Computed values

Mo4Rh3Ir2 [#12], 193Ir Mössbauer parameters | DFT-r2SCAN | iridium quadrupole splitting Δ: 0.45 mm/s | EFG Vzz (Ir): 2.72 ×10²¹ V/m² | η of the EFG at Ir: 0.71
BaCeAuSe2S [#63], 197Au Mössbauer parameters | r2SCAN+rVV10 | gold quadrupole splitting Δ: -0.80 mm/s | EFG Vzz (Au): -7.27 ×10²¹ V/m² | η of the EFG at Au: 0.48
ZrIrPdCu [#47], 193Ir Mössbauer parameters | DFT-r2SCAN | iridium quadrupole splitting Δ: -3.45 mm/s | EFG Vzz (Ir): -21.4 ×10²¹ V/m² | η of the EFG at Ir: 0.54
Sr3Ag3Au [#12], 197Au Mössbauer parameters | DFT-r2SCAN | gold quadrupole splitting Δ: 1.80 mm/s | EFG Vzz (Au): 16.5 ×10²¹ V/m² | η of the EFG at Au: 0.39
La5Au [#8], 197Au Mössbauer parameters | DFT-r2SCAN | gold quadrupole splitting Δ: 1.74 mm/s | EFG Vzz (Au): 15.0 ×10²¹ V/m² | η of the EFG at Au: 0.79
SrIrPtAl2 [#129], 193Ir Mössbauer parameters | DFT-r2SCAN | iridium quadrupole splitting Δ: 4.67 mm/s | EFG Vzz (Ir): 30.3 ×10²¹ V/m² | η of the EFG at Ir: 0.00
PdAg4Au4 [#139], 197Au Mössbauer parameters | DFT-r2SCAN | gold quadrupole splitting Δ: 0.59 mm/s | EFG Vzz (Au): 5.05 ×10²¹ V/m² | η of the EFG at Au: 0.79
Sc3IrCu [Cmcm], 193Ir Mössbauer spectrum | DFT-r2SCAN | iridium quadrupole splitting Δ: 0.12 mm/s | EFG Vzz (Ir): 0.77 ×10²¹ V/m² | η of the EFG at Ir: 0.45